{"formula": "LaBi2FeO6", "sg": "R3", "xc": "SCAN", "max. atomic spin moment ms [μ_B]": 4.087}
{"formula": "Ni2ZrTiO6", "sg": "R3", "xc": "r2SCAN", "max. atomic spin moment ms [μ_B]": 1.663}
{"formula": "Pb3SnRu2O9", "sg": "P4/mmm", "case": "+0.5% biaxial strain in the (110) plane", "xc": "PBE", "max. atomic spin moment ms [μ_B]": 1.260}
{"formula": "Y2Cr2Al2O9", "sg": "Pbam", "xc": "PBE+U", "max. atomic spin moment ms [μ_B]": 2.890}